{"compound": "Cu2BeSnSe4", "space_group": "I-4", "method": "DFT-r2SCAN", "in-plane (ab) electron effective mass [m_e]": 0.13, "electron effective mass along c [m_e]": 0.15}
{"compound": "La2Ni2In3", "space_group": "C2/m", "method": "DFT-r2SCAN", "La 5d PDOS at EF (states/eV/La atom)": 0.97, "La 4f PDOS at EF (states/eV/La atom)": 0.098, "Ni 3d PDOS at EF (states/eV/Ni atom)": 0.48, "In 5s PDOS at EF (states/eV/In atom)": 0.043, "In 5p PDOS at EF (states/eV/In atom)": 0.41}
{"compound": "NbFeRu2", "space_group": "P4/mmm", "method": "DFT-r2SCAN", "enthalpy of formation [eV/atom]": -0.20}
{"compound": "La2Ni2In", "space_group": "Cmmm", "method": "DFT-r2SCAN", "interband part of Im ε(ω) at a photon energy of 3 eV": 12, "interband part of Im ε(ω) at a photon energy of 5 eV": 6.5}
{"compound": "Sr3BiO6", "space_group": "R-3", "method": "DFT-r2SCAN", "remark": "metallic, and in good metals electrons carry most of the heat", "bulk-to-shear modulus ratio": 3.28, "longitudinal elastic wave velocity (vl) [km/s]": 4.68, "transverse acoustic velocity [km/s]": 2.18, "Debye-averaged speed of sound [km/s]": 2.45, "Debye temperature (ΘD) [K]": 281, "minimum lattice thermal conductivity κ_min [W m-1 K-1]": 0.75}
{"compound": "Ag2CdSnSe4", "space_group": "Pm", "method": "r2SCAN+rVV10", "mean atoms-in-molecules (AIM) basin volume for Ag [Å3]": 24.1, "mean atoms-in-molecules (AIM) basin volume for Cd [Å3]": 21.6, "mean atoms-in-molecules (AIM) basin volume for Sn [Å3]": 22.5, "mean atoms-in-molecules (AIM) basin volume for Se [Å3]": 32.3}
{"compound": "Sr2Al2SiO7", "space_group": "P21", "method": "DFT-r2SCAN", "⟨q_Bader⟩(Sr) [e]": 1.66, "⟨q_Bader⟩(Al) [e]": 2.56, "⟨q_Bader⟩(Si) [e]": 3.31, "⟨q_Bader⟩(O) [e]": -1.68}
{"compound": "Co3CuAl4", "space_group": "P4/mmm", "method": "DFT-r2SCAN", "copper electric field gradient (Vzz) [×10²¹ V/m²]": -0.88, "EFG asymmetry parameter η at the Cu site": 0.05, "abs(CQ) for Cu [MHz]": 4.66, "highest ν_NQR(Cu) [MHz]": 2.33}
{"compound": "TlNpSbO6", "space_group": "Imma", "method": "r2SCAN+U", "electron occupation of the 6s subshell per thallium atom": 1.9, "VBM-referenced center of mass of the occupied Tl 6s partial DOS [eV]": -2.92, "electron occupation of the 6p subshell per thallium atom": 0.4, "VBM-referenced center of mass of the occupied Tl 6p partial DOS [eV]": -2.39, "electron occupation of the 6d subshell per neptunium atom": 1.7, "VBM-referenced center of mass of the occupied Np 6d partial DOS [eV]": -3.34}
{"compound": "Na2PbBr4", "space_group": "Cmmm", "method": "r2SCAN+rVV10", "mean atoms-in-molecules (AIM) basin volume for Na [Å3]": 9.8, "mean atoms-in-molecules (AIM) basin volume for Pb [Å3]": 24.6, "mean atoms-in-molecules (AIM) basin volume for Br [Å3]": 41.5}
{"compound": "YbCuSb", "space_group": "P63/mmc", "method": "DFT-r2SCAN", "plasma energy [eV]": 2.02, "RMS Fermi velocity [×10⁵ m/s]": 4.07, "resistivity–mean free path product (ρλ) [×10⁻¹⁶ Ω m²]": 54.5, "plasma frequency along the direction where it is lowest [eV]": 1.03, "maximum plasma energy ħω_p [eV]": 2.37, "ρ0λ along the best axis [×10⁻¹⁶ Ω m²]": 41.9}
{"compound": "BaMgGeS4", "space_group": "P21/m", "method": "r2SCAN+rVV10", "bulk-to-shear modulus ratio": 1.82, "longitudinal elastic wave velocity (vl) [km/s]": 4.30, "transverse acoustic velocity [km/s]": 2.42, "Debye-averaged speed of sound [km/s]": 2.70, "Debye temperature (ΘD) [K]": 278, "minimum lattice thermal conductivity κ_min [W m-1 K-1]": 0.61}